DFT results

When monoclinic Sc(NO3)3 (space group P21/c) is calculated with r2SCAN+SOC, the SOC-corrected r2SCAN band gap is 3.71 eV.